Formula & Symmetry & Case & Theory & Result \\
\hline
W3CrO12 & Cm & at 10 GPa & r²SCAN & longest O bond length in the first coordination shell 2.050 Å; ΔV/V_0 -5.538 % \\
C₂₂H₁₈N₄O₆S₂ & P2₁/c & +1% uniaxial strain along [100] & HSE06+D3 & longest O bond length in the first coordination shell 1.228 Å \\
AlCu₂InO₄ & P2/m & at 1.5 GPa & PBEsol & longest O bond length in the first coordination shell 2.181 Å; ΔV/V_0 -0.990 % \\
C10H24P2O4 & C2/m & -1% uniaxial strain along [001] & rVV10 & longest O bond length in the first coordination shell 1.269 Å; average transverse strain 0.478 % \\
Gd₃O₇Ru & Cmcm & -2.25% biaxial strain in the (010) plane & PBEsol & longest O bond length in the first coordination shell 2.280 Å; lattice strain perpendicular to the (010) planes 2.227 % \\
Bi₂O₆Te & Cmce & - & r²SCAN & longest O bond length in the first coordination shell 2.350 Å \\
alpha-La₂O₆W & - & -2.25% biaxial strain in the (001) plane & r²SCAN & longest O bond length in the first coordination shell 2.625 Å; lattice strain perpendicular to the (001) planes 2.211 % \\
calcium scandate & Pnma & at 5 GPa & r²SCAN & longest O bond length in the first coordination shell 2.398 Å; ΔV/V_0 -2.998 % \\
wadsleyite (magnesium orthosilicate) & - & at 5 GPa & r²SCAN & longest O bond length in the first coordination shell 2.012 Å; ΔV/V_0 -2.663 % \\
RbCo3O6 & C2/m & +2% biaxial strain in the (010) plane & PBEsol & longest O bond length in the first coordination shell 1.885 Å; lattice strain perpendicular to the (010) planes -0.825 % \\
C₇H₈O₂Te & P1̄ & at 1 GPa & r2SCAN+D3(BJ) & longest O bond length in the first coordination shell 1.429 Å; ΔV/V_0 -7.045 % \\
MgO₆Zn₅ & C222 & -0.8% biaxial strain in the (010) plane & r²SCAN & longest O bond length in the first coordination shell 1.977 Å; lattice strain perpendicular to the (010) planes 1.211 % \\